First-principles data

gaseous Mo(NtBu)2Cl, name: bis(tert-butylimido)chloromolybdenum | binary-encounter-Bethe (BEB) theory on G0W0 levels//ωB97X-D3(BJ) (remark: not checked against measurements) | peak total electron-impact ionization cross section 36.5 Å² | electron energy at the peak of the ionization cross section 72 eV
wurtzite AlN with O on 6.25% of the anion sites and compensating vacancies on 2.08% of the cation sites, (0001) film at +3% biaxial strain, Al47N45O3 cell, uniform polarization reversal through the layered hexagonal structure | HSE06 on r²SCAN+rVV10 geometries | calculated band gap (at the transition state) 4.89 eV
interstitial-type In defect near the boundary of non-crystalline Al<sub>2</sub>O<sub>3</sub> on non-crystalline InGaZn<sub>4</sub>O<sub>7</sub>, 6.4 Å into the amorphous InGaZn4O7 from interface 1, bonded to 5 O at charge +3 | DFT (r2SCAN) (remark: one site in one model; shallow levels aren't counted; includes a wider rearrangement of the stack; the defect moves or rebonds away from this site) | stable charge across the gap of amorphous InGaZn4O7 3 e
SiO<sub>2</sub>/Si(001) (model 2), Si dangling bond (backed by three Si, a centre of the Pb family) near the interface, 1.2 Å into the Si from interface 2, total charge 0, reaction: Si• + H2 → Si-H + H | r²SCAN+rVV10 (remark: one path at one site in one model; the same calculation in HSE06 missed its lab check) | reaction energy from separated reactants to separated products 1.23 eV